r2SCAN meta-GGA gives FeRuAlSi (F-43m) a plasma energy of 4.83 eV, a root-mean-square Fermi velocity of 4.14 ×10⁵ m/s and a product of resistivity and mean free path of 10.5 ×10⁻¹⁶ Ω m². r2SCAN meta-GGA gives Sc3RhAl2 (P4/mmm) a plasma energy of 3.87 eV, a root-mean-square Fermi velocity of 4.94 ×10⁵ m/s, a product of resistivity and mean free path of 17.0 ×10⁻¹⁶ Ω m², an ωp,min of 3.20 eV, a maximum plasma frequency of 4.16 eV and a product of bulk resistivity and mean free path (ρ0λ) along the optimal axis of 14.5 ×10⁻¹⁶ Ω m². r2SCAN meta-GGA gives BaZnAl2 (R3m) a plasma energy of 3.76 eV, a root-mean-square Fermi velocity of 5.38 ×10⁵ m/s, a product of resistivity and mean free path of 20.6 ×10⁻¹⁶ Ω m², an ωp,min of 2.90 eV, a maximum plasma frequency of 4.13 eV and a product of bulk resistivity and mean free path (ρ0λ) along the optimal axis of 17.8 ×10⁻¹⁶ Ω m². r2SCAN meta-GGA predicts that Au1 Ga2 Mg8 (C2/m, No. 12) has a plasma energy of 5.19 eV, a root-mean-square Fermi velocity of 8.18 ×10⁵ m/s, a product of resistivity and mean free path of 15.7 ×10⁻¹⁶ Ω m², an ωp,min of 5.04 eV, a maximum plasma frequency of 5.45 eV and a product of bulk resistivity and mean free path (ρ0λ) along the optimal axis of 14.6 ×10⁻¹⁶ Ω m². r2SCAN meta-GGA predicts that Ca2Ir3O8 (R-3m) has a plasma energy of 1.03 eV, a root-mean-square Fermi velocity of 1.61 ×10⁵ m/s, a product of resistivity and mean free path of 82.1 ×10⁻¹⁶ Ω m², an ωp,min of 0.32 eV, a maximum plasma frequency of 1.24 eV and a product of bulk resistivity and mean free path (ρ0λ) along the optimal axis of 58.2 ×10⁻¹⁶ Ω m². r2SCAN meta-GGA predicts that Cu2 Mn1 S3 (Fdd2, No. 43) has a plasma energy of 3.68 eV, a root-mean-square Fermi velocity of 4.55 ×10⁵ m/s, a product of resistivity and mean free path of 17.5 ×10⁻¹⁶ Ω m², an ωp,min of 3.59 eV, a maximum plasma frequency of 3.75 eV and a product of bulk resistivity and mean free path (ρ0λ) along the optimal axis of 17.2 ×10⁻¹⁶ Ω m². r2SCAN meta-GGA predicts that Ag1 Ca3 Ga2 (Cmmm, No. 65) has a plasma energy of 5.50 eV, a root-mean-square Fermi velocity of 7.36 ×10⁵ m/s, a product of resistivity and mean free path of 12.9 ×10⁻¹⁶ Ω m², an ωp,min of 5.33 eV, a maximum plasma frequency of 5.69 eV and a product of bulk resistivity and mean free path (ρ0λ) along the optimal axis of 11.4 ×10⁻¹⁶ Ω m². r2SCAN meta-GGA predicts that Pt1 Rh1 Y2 (Pmc21, No. 26) has a plasma energy of 3.25 eV, a root-mean-square Fermi velocity of 4.22 ×10⁵ m/s, a product of resistivity and mean free path of 21.3 ×10⁻¹⁶ Ω m², an ωp,min of 3.08 eV, a maximum plasma frequency of 3.37 eV and a product of bulk resistivity and mean free path (ρ0λ) along the optimal axis of 20.3 ×10⁻¹⁶ Ω m². r2SCAN meta-GGA gives Al11 Ti5 (P4mm, No. 99) a plasma energy of 2.95 eV, a root-mean-square Fermi velocity of 3.65 ×10⁵ m/s, a product of resistivity and mean free path of 22.6 ×10⁻¹⁶ Ω m², an ωp,min of 1.58 eV, a maximum plasma frequency of 3.43 eV and a product of bulk resistivity and mean free path (ρ0λ) along the optimal axis of 16.9 ×10⁻¹⁶ Ω m². r2SCAN meta-GGA predicts that YPdAsO (P4/nmm) has a plasma energy of 4.03 eV, a root-mean-square Fermi velocity of 5.31 ×10⁵ m/s, a product of resistivity and mean free path of 16.3 ×10⁻¹⁶ Ω m², an ωp,min of 0.63 eV, a maximum plasma frequency of 4.92 eV and a product of bulk resistivity and mean free path (ρ0λ) along the optimal axis of 11.0 ×10⁻¹⁶ Ω m². r2SCAN meta-GGA gives Co4 P2 Sc1 (P42/mnm, No. 136) a plasma energy of 2.24 eV, a root-mean-square Fermi velocity of 2.28 ×10⁵ m/s, a product of resistivity and mean free path of 24.2 ×10⁻¹⁶ Ω m², an ωp,min of 1.77 eV, a maximum plasma frequency of 2.96 eV and a product of bulk resistivity and mean free path (ρ0λ) along the optimal axis of 16.1 ×10⁻¹⁶ Ω m². r2SCAN meta-GGA gives NiPdCuAl (I-4m2) a plasma energy of 6.54 eV, a root-mean-square Fermi velocity of 8.84 ×10⁵ m/s, a product of resistivity and mean free path of 10.2 ×10⁻¹⁶ Ω m², an ωp,min of 5.46 eV, a maximum plasma frequency of 8.29 eV and a product of bulk resistivity and mean free path (ρ0λ) along the optimal axis of 6.42 ×10⁻¹⁶ Ω m². r2SCAN meta-GGA gives Ca2Ag3Zn5 (P-4m2) a plasma energy of 5.59 eV, a root-mean-square Fermi velocity of 7.72 ×10⁵ m/s, a product of resistivity and mean free path of 13.3 ×10⁻¹⁶ Ω m², an ωp,min of 4.03 eV, a maximum plasma frequency of 6.23 eV and a product of bulk resistivity and mean free path (ρ0λ) along the optimal axis of 10.9 ×10⁻¹⁶ Ω m². r2SCAN meta-GGA predicts that Ho1 Ni1 P1 (P63/mmc, No. 194) has a plasma energy of 3.64 eV, a root-mean-square Fermi velocity of 4.30 ×10⁵ m/s, a product of resistivity and mean free path of 17.0 ×10⁻¹⁶ Ω m², an ωp,min of 3.20 eV, a maximum plasma frequency of 3.84 eV and a product of bulk resistivity and mean free path (ρ0λ) along the optimal axis of 16.3 ×10⁻¹⁶ Ω m². r2SCAN meta-GGA predicts that Ba4 Hf1 Nb9 O18 (P4/mmm, No. 123) has a plasma energy of 2.59 eV, a root-mean-square Fermi velocity of 4.94 ×10⁵ m/s, a product of resistivity and mean free path of 37.5 ×10⁻¹⁶ Ω m², an ωp,min of 0.49 eV, a maximum plasma frequency of 3.15 eV and a product of bulk resistivity and mean free path (ρ0λ) along the optimal axis of 25.5 ×10⁻¹⁶ Ω m². r2SCAN meta-GGA predicts that Al6 Cu1 Fe5 (Cmmm, No. 65) has a plasma energy of 2.21 eV, a root-mean-square Fermi velocity of 2.89 ×10⁵ m/s, a product of resistivity and mean free path of 32.0 ×10⁻¹⁶ Ω m², an ωp,min of 2.07 eV, a maximum plasma frequency of 2.36 eV and a product of bulk resistivity and mean free path (ρ0λ) along the optimal axis of 25.9 ×10⁻¹⁶ Ω m².